DFT results

formula; space group; functional; formation energy [eV per atom]
rhombohedral Hf5C3P2; R-3m; DFT (PBEsol); -1.15